Calculated properties

Crystal  Case  Theory  Ir–Cl separation for the bond that undergoes scission in the reaction [Å]  Mayer bond index of the Ir-Cl bond that the reaction cleaves  Si–H separation for the bond that undergoes scission in the reaction [Å]  Mayer bond index of the Si-H bond that the reaction cleaves  r(Ir–H) for the bond made in the reaction [Å]  Mayer bond order of the Ir–H bond formed in the reaction
intermediate in the gas-phase ligand-exchange reaction IrCl3 + SiH(CH3)3 → IrHCl2 + SiCl(CH3)3  triplet, whose only reacting bonds are the old Ir-Cl and the new Ir-H  ωB97X-D3(BJ)  2.25  0.93  2.08  0.18  1.57  0.72